Within r²SCAN, fcc Ir(111) leads across roughly 10 Å of liquid-quenched W2N (lowest-energy of 3 small models, layers bottom-up, close-packed directions parallel, leads aligned) (remark: a learned potential made the glass) is found to have an average net charge of the interlayer's tungsten atoms from Bader partitioning of 0.96 e and an average net charge of the interlayer's nitrogen atoms from Bader partitioning of -1.51 e.